DFT results

crystal & system & theory & remark & BE(Ti 2p3/2) relative to E$_{vac}$ of the surface prior to adsorption (single-line experimental calibration) [eV] \\
\hline
chlorinated rutile TiO2(110), with 2.6 terminal Cl and 2.6 bridging Cl per nm² & surface Ti atom (bonded to 5 O, and to O of the adsorbate; 2.7 Å below the adsorbate-free surface's top heavy atom; one of 2 alike) beside intact adsorbed RuO4, coverage 0.87 per nm² & PBEsol ΔSCF on r²SCAN+rVV10 geometries & its lab check passed, but had no case like this; its calibration, in a metal, may not carry over; less sure, as electrons probably drifted into a level that the hole pulls down; less sure for a transition metal in a compound & 463.64 \\